According to r²SCAN, of the electrons alone, at long wavelengths, Ba2Ge2TeO9 [I222] has a refractive index of 1.902 and a birefringence of 0.031.
According to r²SCAN, of the electrons alone, at long wavelengths, TlHClF [Ima2] has a refractive index of 1.792 and a birefringence of 0.057.
At the r²SCAN, of the electrons alone, at long wavelengths level, trigonal rubidium hexafluorogermanate shows a refractive index of 1.439 and a birefringence of 0.015. In experiments on Rb2GeF6 (phase not stated), the refractive index is 1.3898 (at 589 nm, least principal value).
According to r²SCAN, of the electrons alone, at long wavelengths, CaZnGeO4 [I-4] has a refractive index of 1.818 and a birefringence of 0.032.
At the r²SCAN, of the electrons alone, at long wavelengths level, KCdScTe3 [Cmcm] shows a refractive index of 2.679 and a birefringence of 0.618.
According to r²SCAN, of the electrons alone, at long wavelengths, CaMg2SbN [P4/mmm] has a refractive index of 3.547 and a birefringence of 0.071.
According to r²SCAN, of the electrons alone, at long wavelengths, barium thorate (BaThO3) [Pnma] has a refractive index of 2.000 and a birefringence of 0.023.
At the r²SCAN, of the electrons alone, at long wavelengths level, neodymium dititanate (Nd2Ti2O7) [I-42d] shows a refractive index of 2.330 and a birefringence of 0.010.
According to r²SCAN, of the electrons alone, at long wavelengths, KTaW2O9 [P3m1] has a refractive index of 2.265 and a birefringence of 0.105.
According to r²SCAN, of the electrons alone, at long wavelengths, rutile germanium oxide [P42/mnm] has a refractive index of 2.002 and a birefringence of 0.081. In experiments on GeO2 (P42/mnm), the refractive index is 2.05 (tetragonal, rutile). In experiments on GeO2 (hexagonal, P3121), the size of the birefringence is 0.04.
According to r²SCAN, of the electrons alone, at long wavelengths, cubic perovskite sodium tantalum oxide has a refractive index of 2.157 and a birefringence of 0.000.
At the r²SCAN, of the electrons alone, at long wavelengths level, Si2O(PO4)2 [P-1] shows a refractive index of 1.626 and a birefringence of 0.041.
At the r²SCAN, of the electrons alone, at long wavelengths level, Ga4SnS4 [Pa-3] shows a refractive index of 2.760 and a birefringence of 0.000.
According to r²SCAN, of the electrons alone, at long wavelengths, CuGaSi2P4 [Pmn21] has a refractive index of 3.312 and a birefringence of 0.181.
At the r²SCAN, of the electrons alone, at long wavelengths level, KIO3 [Pc] shows a refractive index of 1.798 and a birefringence of 0.123. In the lab, KIO3 (triclinic, P1) shows a refractive index of 1.6959 (single crystal, at 589 nm, least principal value, 298 K).
According to r²SCAN, of the electrons alone, at long wavelengths, K2TcH9 [P-62m] has a refractive index of 1.647 and a birefringence of 0.001.